Computed values

RPBE run on VP2O7 (#14), biaxial ε_∥ = -2.4%, (001) plane finished: net magnetization = 0.10 Bohr magnetons per atom
DFT (PBE) run on CrVO3 (#155), biaxial ε_∥ = +2%, (0001) plane finished: a-axis lattice constant = 5.022 Å, lattice parameter c = 13.80 Å, calculated density = 4.990 g/cm3, mean nearest-neighbor separation = 1.984 Å, minimum distance from O to its nearest neighbors = 1.981 Å, distance from O to its farthest first-shell neighbor = 2.054 Å
DFT (PBE) run on Ta3Nb2VN6 (#6) finished: a-axis lattice constant = 5.815 Å, lattice parameter b = 2.932 Å, lattice parameter c = 7.634 Å, calculated density = 11.27 g/cm3, mean nearest-neighbor separation = 2.187 Å, cell angle beta (conventional cell) = 102.1 degrees
DFT (PBEsol) run on ZrTiSi4 (#12), biaxial ε_∥ = -1.6%, (100) plane finished: atomic volume = 14.9 Å3/atom